Formula  Space group  Functional  Largest atomic spin magnetic moment [Bohr magnetons]
tetragonal MnK2I5  #107  r2SCAN meta-GGA  4.104